First-principles data

Task: estimate the DFT-r2SCAN result for tetragonal TaPd9Sn2 (space group P4/mmm, No. 123).
Answer: CIELAB lightness L* 84, CIE 1976 a* coordinate -3, CIELAB b* 5 and metric chroma C*ab 6

Task: estimate the DFT-r2SCAN result for hexagonal Ca3Pd2In3 (space group P-62m, No. 189).
Answer: CIELAB lightness L* 82, CIE 1976 a* coordinate 0.00, CIELAB b* 2 and metric chroma C*ab 2

Q: What does DFT-r2SCAN give for hexagonal Zr3NiRhIrAl3 (space group P-6, No. 174)?
A: The CIELAB lightness L* is 81, the CIE 1976 a* coordinate is -5, the CIELAB b* is 5 and the metric chroma C*ab is 7.

Task: estimate the DFT-r2SCAN result for CaAu4ZnIn2 (space group R-3m).
Answer: CIELAB lightness L* 87, CIE 1976 a* coordinate 0.00, CIELAB b* -3 and metric chroma C*ab 3

Task: estimate the DFT-r2SCAN result for tetragonal MgPd2Ga2 (space group P4/mbm, No. 127).
Answer: CIELAB lightness L* 82, CIE 1976 a* coordinate -2, CIELAB b* 7 and metric chroma C*ab 7

Q: What does DFT-r2SCAN give for tetragonal ZrAuSn2 (space group P4/mmm, No. 123)?
A: The CIELAB lightness L* is 82, the CIE 1976 a* coordinate is -3, the CIELAB b* is 2 and the metric chroma C*ab is 4.

Task: estimate the DFT-r2SCAN result for cubic Cu3Sn4O12 (space group Im-3, No. 204).
Answer: CIELAB lightness L* 54, CIE 1976 a* coordinate 2, CIELAB b* 5 and metric chroma C*ab 6

Q: What does r2SCAN+rVV10 give for monoclinic Sc6Bi2Sb3Te (space group C2/m, No. 12)?
A: The CIELAB lightness L* is 72, the CIE 1976 a* coordinate is -1, the CIELAB b* is -1 and the metric chroma C*ab is 1.

Task: estimate the DFT-r2SCAN result for orthorhombic Sr3Ag3Al8 (space group Immm, No. 71).
Answer: CIELAB lightness L* 81, CIE 1976 a* coordinate 0.00, CIELAB b* -1 and metric chroma C*ab 1

Q: What does DFT-r2SCAN give for RuPt7 (space group Fm-3m)?
A: The CIELAB lightness L* is 91, the CIE 1976 a* coordinate is 0.00, the CIELAB b* is 2 and the metric chroma C*ab is 2.

Task: estimate the DFT-r2SCAN result for rhombohedral La2Pt7 (space group R-3m, No. 166).
Answer: CIELAB lightness L* 82, CIE 1976 a* coordinate 0.00, CIELAB b* 3 and metric chroma C*ab 3

Q: What does DFT-r2SCAN give for monoclinic YSc3Ni2 (space group C2/m, No. 12)?
A: The CIELAB lightness L* is 75, the CIE 1976 a* coordinate is 1, the CIELAB b* is 2 and the metric chroma C*ab is 2.